Simulation summary

Q: What does CHGNet 0.3.0 (machine-learned potential) give for FeSbO$_4$(110) [I4$_1$md, No. 109] (4.7 Å thick)?
A: The surface energy is 0.82 J/m2.

Q: What does r2SCAN meta-GGA give for rutile SnO$_2$(100) (7.2 Å thick)?
A: The surface energy is 1.46 J/m2.

Q: What does r²SCAN+D4+SOC give for NaHg$_2$(10-11) [P6/mmm, No. 191] (10.7 Å thick) (remark: doubtful: it includes the strain energy of another functional's geometry)?
A: The surface energy is 0.44 J/m2.

Task: estimate the DFT (PBEsol) result for the (010) surface of In2Al2PAs3 [Cm] (8.2 Å film).
Answer: surface energy 0.67 J/m2

Measurements on Zr (α (hcp), P63/mmc) find a mean surface energy of 1.9 J/m².
Q: What does MEAM (force field) give for the (10-11) surface of α-Zr [P63/mmc] (19.7 Å film)?
A: The surface energy is 2.41 J/m2.

Task: estimate the r2SCAN meta-GGA result for the (111) surface of cubic Ag2O [Pn-3m] (10.9 Å film).
Answer: surface energy 0.65 J/m2

Task: estimate the r2SCAN meta-GGA result for Cr$_3$Se$_4$(001) [C2/m, No. 12] (16.8 Å thick) (remark: doubtful: it includes the strain energy of another functional's geometry).
Answer: surface energy 1.22 J/m2

Task: estimate the DFT (PBE) result for Pb$_3$Se$_2$Te(010) [C2/m, No. 12] (20.2 Å thick).
Answer: surface energy 0.30 J/m2